triclinic O8P2SrZr in No. 2, substitutional nitrogen impurity at the oxygen site (N_O), site 2i at 0.19 0.42 0.97, in the growth that favours it most by r²SCAN with HSE06 band edges -> formation energy at the VBM for charge state +3 -1.18 eV, formation energy at the VBM for charge state +2 -0.61 eV, formation energy at the VBM for charge state 0 2.45 eV, formation energy at the VBM for charge state -1 4.59 eV
cubic Er2MgSe4 in No. 227, substitutional zirconium impurity at the erbium site (Zr_Er), in the growth that favours it most by r²SCAN+rVV10 with HSE06 band edges (remark: further charges may be stable) -> formation energy at the VBM for charge state +1 -1.40 eV, formation energy at the VBM for charge state 0 0.27 eV
orthorhombic O3SrZr in No. 62, substitutional chlorine impurity at the oxygen site (Cl_O), site 4c at 0.48 0.25 0.57, in the growth that favours it most by r²SCAN with HSE06 band edges (remark: further charges may be stable) -> formation energy at the VBM for charge state +1 -2.17 eV, formation energy at the VBM for charge state 0 3.14 eV
rhombohedral Lu3O6Sc in No. 148, substitutional fluorine impurity at the oxygen site (F_O), site 18f at 0.03 0.21 0.4, in the growth that favours it most by r²SCAN with HSE06 band edges -> formation energy at the VBM for charge state +1 -4.17 eV, formation energy at the VBM for charge state 0 0.93 eV, formation energy at the VBM for charge state -1 6.78 eV